Calculated properties

r2SCAN+rVV10 predicts that a single Si adatom on bare α-Al2O3(0001) has a distance to the nearest O atom (at its lowest site) of 1.75 Å, a height above the clean surface's outermost atom (at its lowest site) of 1.55 Å, a Bader charge (at its lowest site) of 0.30 e and a magnitude of its Hirshfeld spin moment (at its lowest site) of 0.00 μB.